Computed values

HfFe5 (F-43m), at 7.5 GPa by optPBE-vdW -> DOS near E_F (about ±0.2 eV) 0.939 states/eV per atom, spin polarisation in the vicinity of the Fermi level -25.03 %, highest spin moment of any atom 2.745 Bohr magnetons